OH-terminated a-WO3 (4.1 OH/nm²) as a model for tungsten native oxide, MoCl5 adsorbed on a full inhibitor layer of bis(dimethylamino)dimethylsilane (bound by SiMe2(NMe2)2 + 2 H* → SiC4H13N* + C2H7N; 2.0 per nm²), less one molecule per cell,, 1.46 nm² supercell | rev-vdW-DF2//r²SCAN+rVV10 (remark: not checked against measurements; one patch of a glass that a learned potential made) | molecular adsorption energy (negative if bound): -1.60 eV
clean W(110) surface, tetrakis(dimethylamido)hafnium adsorbed on a full inhibitor layer of butanethiol (bound by BuSH → C4H9* + S* + ½ H2; 2.7 per nm²), 1.48 nm² supercell | r²SCAN+rVV10 (remark: not checked against measurements) | molecular adsorption energy (negative if bound): -0.90 eV
m-ZrO2(-111) hydroxylated with 4.5 bridging OH nm⁻², MoO2Cl2 adsorbed on a full inhibitor layer of butylphosphonic acid (bound by BuPO3H2 + OH* → PC4H10O3* + H2O; 4.5 per nm²), 1.33 nm² supercell | ωB97M-V//r²SCAN+rVV10 (remark: not checked against measurements; the reference layer relaxed to a lower form) | molecular adsorption energy (negative if bound): -0.56 eV
amorphous SiO2 with 4.1 OH/nm², RuO4 adsorbed on a full inhibitor layer of butyl(dimethylamino)dimethylsilane (bound by SiMe2(nBu)(NMe2) + H* → SiC6H15* + C2H7N; 2.1 per nm²), less one molecule per cell,, 1.45 nm² supercell | r²SCAN+rVV10 (remark: not checked against measurements; one patch of a glass that a learned potential made; the slab has a lower form) | molecular adsorption energy (negative if bound): -0.55 eV
a-Si3N4 with 4.3 NH2/nm² and 4.3 NH/nm², TiI4 adsorbed, 1.16 nm² supercell | HSE06-D3(BJ)//r²SCAN+rVV10 (remark: not checked against measurements; one patch of a glass that a learned potential made; the slab has a lower form) | molecular adsorption energy (negative if bound): -1.85 eV
clean Co(0001) surface, aniline adsorbed, 0.84 nm² supercell | r²SCAN+rVV10 | molecular adsorption energy (negative if bound): -2.09 eV
amorphous HfO2 with 6.7 OH/nm², (tert-butyl)phosphine adsorbed, 1.19 nm² supercell | HSE06-D3(BJ)//r²SCAN+rVV10 (remark: not checked against measurements; one patch of a glass that a learned potential made) | molecular adsorption energy (negative if bound): -1.22 eV
bare NiSi(010), in the setting Pnma, whose b is the shortest axis, HfCl4 adsorbed on a full inhibitor layer of aniline (bound by aniline → C6H6N* + H*; 2.7 per nm²), 1.13 nm² cell | optB88-vdW//r²SCAN+rVV10 (remark: not checked against measurements; the slab has a lower form) | molecular adsorption energy (negative if bound): -1.19 eV
clean Ru(0001) surface, (cyclopentadienyl)tris(dimethylamido)hafnium adsorbed on a full inhibitor layer of butylphosphonic acid (bound by BuPO3H2 → PC4H10O3* + ½ H2; 5.7 per nm²), 1.57 nm² supercell | optB88-vdW//r²SCAN+rVV10 (remark: not checked against measurements; the reference layer relaxed to a lower form) | molecular adsorption energy (negative if bound): -0.87 eV
clean (100)-oriented TiN surface, methanethiol adsorbed, 1.16 nm² supercell | RPBE//r²SCAN+rVV10 (remark: not checked against measurements) | molecular adsorption energy (negative if bound): -0.04 eV
amorphous TiO2 with 4.1 OH/nm², (1,3-cyclohexadiene)(p-cymene)ruthenium adsorbed, 1.46 nm² supercell | HSE06-D3(BJ)//r²SCAN+rVV10 (remark: not checked against measurements; one patch of a glass that a learned potential made) | molecular adsorption energy (negative if bound): -1.56 eV
OH-covered wurtzite CoO(0001) (5.7 bridging OH/nm²) as a model for the native oxide on Co, tricarbonyl(2,3-dimethylbutadiene)ruthenium adsorbed, 1.40 nm² supercell | HSE06-D3(BJ)//r²SCAN+rVV10 (remark: not checked against measurements) | molecular adsorption energy (negative if bound): -0.79 eV
amorphous Al2O3 with 7.2 OH per nm², tricarbonyl(cycloheptatriene)molybdenum adsorbed on a full inhibitor layer of butylphosphonic acid (bound by BuPO3H2 + OH* → PC4H10O3* + H2O; 5.4 per nm²), less one molecule per cell,, 1.11 nm² cell | ωB97M-V//r²SCAN+rVV10 (remark: not checked against measurements; one patch of a glass that a learned potential made; the reference layer relaxed to a lower form; the slab has a lower form) | molecular adsorption energy (negative if bound): -0.87 eV
Si(100)-(2×1), with one H on each dimer atom, trichloro(cyclopentadienyl)hafnium adsorbed, 1.18 nm² cell | rev-vdW-DF2//r²SCAN+rVV10 (remark: not checked against measurements) | molecular adsorption energy (negative if bound): -0.45 eV
clean Pt(111) surface, (1-ethyl-1,4-cyclohexadiene)(ethylbenzene)ruthenium adsorbed, 1.07 nm² supercell | optB88-vdW//r²SCAN+rVV10 (remark: not checked against measurements; crowded by its periodic images; its electronic state is in doubt; the adsorbed molecule has a nearly broken bond) | molecular adsorption energy (negative if bound): -2.97 eV
bare Mo(110), (dimethylamino)trimethylsilane adsorbed, 1.12 nm² cell | optB88-vdW//r²SCAN+rVV10 (remark: not checked against measurements) | molecular adsorption energy (negative if bound): -1.15 eV